Calculated properties

r2SCAN meta-GGA run on amorphous tungsten-molybdenum alloy (76 at.% W and 24 at.% Mo) (remark: a learned potential made the glass; some cells are partly ordered; this method failed its lab check) finished: thermal conductivity κ at 600 K = 12.7 W m-1 K-1
r2SCAN meta-GGA run on amorphous zirconium-titanium alloy (62 at.% Zr and 38 at.% Ti) (remark: a learned potential made the glass; some cells are partly ordered; this method failed its lab check) finished: thermal conductivity κ at 100 K = 2.05 W m-1 K-1, thermal conductivity κ at 150 K = 2.89 W m-1 K-1, thermal conductivity κ at 200 K = 3.69 W m-1 K-1, thermal conductivity κ at 250 K = 4.49 W m-1 K-1, thermal conductivity κ at 400 K = 6.90 W m-1 K-1, thermal conductivity κ at 500 K = 8.54 W m-1 K-1
r2SCAN meta-GGA run on amorphous tantalum-titanium-niobium-boron alloy (39 at.% Ta, 29 at.% Ti, 8 at.% Nb and 24 at.% B) (remark: a learned potential made the glass; this method failed its lab check) finished: thermal conductivity κ at 100 K = 1.76 W m-1 K-1, thermal conductivity κ at 150 K = 2.51 W m-1 K-1, thermal conductivity κ at 200 K = 3.23 W m-1 K-1, thermal conductivity κ at 250 K = 3.93 W m-1 K-1, thermal conductivity κ at 400 K = 6.05 W m-1 K-1, thermal conductivity κ at 500 K = 7.49 W m-1 K-1
r2SCAN meta-GGA run on amorphous nickel-molybdenum-tungsten alloy (50 at.% Ni, 32 at.% Mo and 18 at.% W) (remark: a learned potential made the glass; some cells are partly ordered; this method failed its lab check) finished: thermal conductivity κ at 100 K = 2.49 W m-1 K-1, thermal conductivity κ at 150 K = 3.58 W m-1 K-1, thermal conductivity κ at 200 K = 4.60 W m-1 K-1, thermal conductivity κ at 250 K = 5.61 W m-1 K-1, thermal conductivity κ at 400 K = 8.59 W m-1 K-1, thermal conductivity κ at 500 K = 10.6 W m-1 K-1